## Mo2SSe2Te (P3m1)
r2SCAN+rVV10 results
density: 6.779 g/cc
⟨dNN⟩: 2.534 angstrom
lattice parameter a: 3.312 angstrom
lattice parameter c: 13.14 angstrom
average distance from the Mo site to its first coordination shell: 2.498 angstrom

## trigonal HfZrVN3 (No. 156)
r2SCAN results
remark: not the ground state; doubtful
atomic volume: 10.8 Å^3/atom

## tetragonal Sr2AlO3H (No. 107), +1.5% biaxial strain in the (110) plane
PBEsol results
total energy per atom referenced to zero strain: 4.194 meV/atom
mean biaxial stress (tension positive): 3.402 GPa

## trigonal YScInN3 (No. 156), -0.75% biaxial strain in the (10-10) plane
PBEsol results
remark: without LO-TO splitting
highest phonon wavenumber at q = 0 (without LO–TO splitting): 594 cm^-1

## 3R-niobium(IV) sulfide, +4.5% shear strain between [11-20] and [0001]
HSE06+D3(BJ) results
lowest Γ-point phonon frequency excluding acoustic modes (imaginary reported as negative): 233.6 cm^-1

## InGa5P3Sb3 (P3m1), -3% biaxial strain in the (11-20) plane, other dimensions held
r2SCAN results
remark: without LO-TO splitting
highest phonon wavenumber at q = 0 (without LO–TO splitting): 384 cm^-1

## Mo2Si3C5 (R3m), -1% biaxial strain in the (0001) plane
r2SCAN results
lattice parameter a: 3.077 angstrom
lattice parameter c: 40.65 angstrom
density: 5.025 g/cc
⟨dNN⟩: 1.915 angstrom
minimum distance from C to its nearest neighbors: 1.874 angstrom
distance from carbon to the furthest atom in its first coordination sphere: 2.119 angstrom

## rhombohedral AuSiAs (No. 160), +1.5% uniaxial strain along [11-20]
optB88-vdW results
total energy per atom referenced to zero strain: 1.457 meV/atom
σ_uniaxial (tensile > 0): 1.313 GPa